Simulation summary

At the HISS level, O vacancy with 2 added F atoms near the amorphous HfO2/amorphous In3GaZn2O8 interface (in the amorphous HfO2, 0.0 Å away from interface 2) (remark: one site in one model; shallow levels aren't counted) shows an equilibrium trap charge state with E_F at E_v of a-In3GaZn2O8 of 2 e and a stable charge q with the Fermi energy at the amorphous In3GaZn2O8 conduction-band edge of 0.00 e.

According to HISS, Al on In's site with added H near the interface of amorphous Al2O3 on amorphous In3GaZn2O8 (0.1 Å into the amorphous Al2O3 from interface 1) (remark: one site in one model; shallow levels aren't counted; includes a wider rearrangement of the stack; its depth differs with its charge) has an equilibrium trap charge state with E_F at E_v of a-In3GaZn2O8 of 3 e and a stable charge q with the Fermi energy at the amorphous In3GaZn2O8 conduction-band edge of 1 e.